With ωB97M-V//ωB97X-D3(BJ), we obtain for the gas-phase ion-pair formation e⁻ + BaCl → Ba⁺ + Cl⁻ + e⁻ (remark: not checked against measurements) a 0 K thermochemical limit for the reaction of 6.21 eV.
Calculations on electron ionization of gaseous SiH(NH2)2 with neutral loss of SiH(NH2) to leave NH2⁺ and 2 free electrons with r²SCAN-D4//ωB97X-D3(BJ) (remark: not checked against measurements) yield a 0 K thermochemical limit for the reaction of 13.98 eV.